{"compound": "hexagonal NdGa2(10-11) covered by tetragonal Pt2Si(112)", "method": "r2SCAN+rVV10", "W_sep [J/m2]": 2.63, "shortest nearest-neighbour distance across the interface [Å]": 2.50, "V_CPD [eV]": 1.45}